Crystal, Symmetry, System, Theory, Remark, E_vac − E_F [eV]
TaTi2Hf3N6, No. 12, "(010) facet, 14.0 Å slab", r2SCAN, -, 3.19
InZnScMg, No. 216, "(110) facet, 7.2 Å slab", r2SCAN+SOC, -, 4.13
Heusler InCu2Mn, -, "(110) facet, 8.6 Å slab", r2SCAN, -, 4.40
NbAs2, C2/m, "(110) surface, 9.3 Å film", r2SCAN, -, 5.08
BiAuTe, -, "(001)-cut slab, ≈10-Å-thick layer with the outermost Bi substituted by In, indices in the ordered crystal's lattice basis", LDA, -, 4.71
Sc2Cu2In, P4/mbm, "(100) surface, 10.7 Å film", SCAN+rVV10, -, 3.62
AuTe2Cl, No. 8, "(010) facet, 6.0 Å slab", HSE06, doubtful, 5.62
La3Te2S, No. 164, "(11-20) facet, 8.6 Å slab", PBEsol, -, 2.79
SnTaTi, No. 139, "(001) facet, 21.9 Å slab", TASK, -, 3.70
Pd7LaAs2, No. 139, "(100) facet, 6.2 Å slab", r2SCAN, -, 4.06
CrB-type YGe, No. 63, "(110) facet, 7.9 Å slab", HSE12s+SOC, -, 2.40
Al2Pd4Mg3, No. 164, "(10-10) facet, 11.3 Å slab", r2SCAN, -, 3.87
RhTiBaP2, No. 119, "(100) facet, 7.9 Å slab", PBEsol, -, 3.64
Ga2Pd2ScLa, No. 164, "(10-10) facet, 15.4 Å slab", r2SCAN+SOC, -, 4.26
InNi2Lu2, No. 127, "(100) facet, 10.8 Å slab", HISS+SOC, -, 3.12
Sn2Nb, No. 140, "(101) facet, 4.3 Å slab", optPBE-vdW, -, 4.44
W2STe3, No. 6, "2D sheet, 2-layer-thick film", r2SCAN+rVV10, doubtful, 4.48
HfZrAg, P4/mmm, "(110) surface, 4.5 Å film", HSE06, -, 3.92
GaZnAg2Sc4, No. 166, "(11-20) facet, 4.7 Å slab", r2SCAN+SOC, -, 3.78
Au6Ag5In, Immm, "(001) surface, 6.1 Å film", HSEsol, doubtful, 4.72
Hf2CSn, R3m, "(11-20) surface, 8.2 Å film", LDA, -, 3.94
MnP-type WP, Pnma, "(010) surface, 4.8 Å film", PBEsol, -, 4.69
Ga4Pt2RhBa, No. 166, "(10-10) facet, 3.7 Å slab", PBEsol, -, 3.83
Mo5Ag, P2/m, "(100) surface, 10.7 Å film", r2SCAN+SOC, -, 3.85
AlLa2Si, No. 11, "(100) facet, 17.5 Å slab", OFR2, -, 3.53
Ga2Y2Se, No. 166, "(11-20) facet, 6.1 Å slab", HSE06, -, 3.73
ZrYB4, No. 191, "(11-20) facet, 6.4 Å slab", r2SCAN, -, 3.47
Ni6Pd2N, -, "(111)-cut slab, thickness ≈ 8 Å, indices referred to the ordered cell", rVV10, -, 5.40
Rh, -, "(0001) film, about 13 Å thick, with Pd for the outermost Rh", EV93, -, 4.36
Au6Pd2Cr, No. 12, "(010) facet, 4.0 Å slab", PBEsol, not the ground state, 5.29
Sr2Pd, -, "(001) film, about 10 Å thick, with Ca for the outermost Sr", PBEsol+SOC, -, 2.59
Sn7Au2Ni4, No. 12, "(001) facet, 8.2 Å slab", HSE06, -, 4.78